{"compound": "scheelite-type AgReO4", "system": "gap: HSE06, wavelength: 1550, thickness: 500", "method": "r²SCAN with spin-orbit coupling, by independent particles and with the shift to HSE06's gap, at 1550 nm", "real part of the refractive index at 1550 nm including spin-orbit effects (provided the direct gap exceeds the photon energy)": 2.18, "optical birefringence at λ = 1550 nm (spin-orbit interaction included, provided ħω is below the direct bandgap)": 0.035}